With r²SCAN+rVV10, we obtain for a Cl atom (bonded to Mo, and to La of the surface) of intact adsorbed MoO2Cl2 on clean hexagonal La2O3(0001) (surface coverage 0.83 nm⁻²) a Cl–Mo bond length of 2.45 Å, an adsorbate–surface Cl–La bond length of 2.98 Å and a z coordinate relative to the highest non-hydrogen atom of the slab without adsorbate of 2.3 Å.